Computed values

At the revPBE+D3 level, cubic SiB₆ (space group Pm3̄m) (remark: D3 may have made this false; from a calculation that gave no moduli) shows an elastic stiffness c11 of 444 GPa, an elastic stiffness c12 of 35.2 GPa, an elastic stiffness c13 of 35.2 GPa, an elastic stiffness c33 of 444 GPa, an elastic stiffness c44 of -13.0 GPa and an elastic stiffness c66 of -13.0 GPa.